Calculated properties

[DFT-r2SCAN] tetragonal MgTiPt2 (space group #123) (remark: metallic, and in good metals electrons carry most of the heat): B/G = 1.91, speed of longitudinal sound waves = 4.70 km s⁻¹, S-wave velocity VS = 2.61 km s⁻¹, vm = 2.91 km s⁻¹, characteristic Debye temperature Θ = 348 K, κph,min = 0.89 W/m·K
[r²SCAN+U+rVV10] RbWOBr4 (space group C2/m): B/G = 1.47, speed of longitudinal sound waves = 3.15 km s⁻¹, S-wave velocity VS = 1.88 km s⁻¹, vm = 2.09 km s⁻¹, characteristic Debye temperature Θ = 206 K, κph,min = 0.42 W/m·K